{"formula": "NiSb on AlGaAs2(001)", "xc": "r²SCAN with HSE06 band edges", "remark": "this method failed a lab check: a barrier's change between two contacts on one III–V crystal; this method failed a lab check: a barrier's change between two nitrides or other such compounds on Si or Ge", "φBn [eV]": 1.13, "φBp [eV]": 0.61}
{"formula": "FeAl6(001)/BaSnO3(110) contact", "xc": "r²SCAN+rVV10 with HSE06 band edges", "remark": "this method failed a lab check: a barrier's change between two metals on one substrate", "φBn [eV]": -0.79, "φBp [eV]": 3.37}